* hexagonal Zr2AlN (P63/mmc), +1% biaxial strain in the (0001) plane: PET-MAD-S 1.6 (machine-learned potential) mean atomic volume 17 Å³ per atom